First-principles data

- Hf3N4 (P21/m): r2SCAN meta-GGA computed bandgap energy 1.68 eV [lab value: Hf3N4 (cubic (c-Hf3N4), I-43d): band gap 1.8 eV]
- K₂Sc₆Te₉ (P6̄2m), (0001) slab: r2SCAN+rVV10 electron work function 1.08 eV
- Nb5Ge3 (I4/mcm), neutral Nb vacancy, Nb-rich: r2SCAN meta-GGA E_form 2.24 eV
- LiPrO₂ (P2₁/c): r2SCAN meta-GGA (remark: 4f moments left out) net spin moment 0.00 μB/atom
- NiHf₃S₆ (P2₁/m): r2SCAN meta-GGA computed Eg (direct) 0.77 eV
- ReOsAlSi₂ (I4mm): r2SCAN meta-GGA shear modulus μ 167 GPa, modulus of elasticity in tension 409 GPa
- Ta2SiC3 (P-3m1): r2SCAN meta-GGA V/N 11.6 Å³ per atom
- TmTaO4 (P2/c): r2SCAN meta-GGA decomposition energy ΔEd (compound minus competing phases) -68 meV/atom
- GeB₃₁CN₃₁ (R3m): r2SCAN meta-GGA net spin moment 0.00 μB/atom
- Y₇Ga₁₆Sb (P6/mmm): r2SCAN meta-GGA bulk modulus B 78 GPa
- Bi₂Si₃O₉ (P6₃/m): a calculation of effective masses (r2SCAN on HSE06's structure, without spin-orbit coupling) energy separation between the CBM and the opposite-spin conduction band edge 0.00 eV, energy of the next band above the CBM at the same k-point, relative to the CBM 1.35 eV, minimum splitting between the top two valence bands near the VBM 0.23 eV, effective hole mass mh* along the direction of smallest mass 1.59 mₑ, hole effective mass in the heaviest direction 3.17 mₑ, magnitude of the exchange splitting of the valence band edge 0.00 eV
- LiCu₄Mg₁₀In₅Te₂₀ (I4̄): HSE06 hybrid DFT computed Eg^SOC 1.72 eV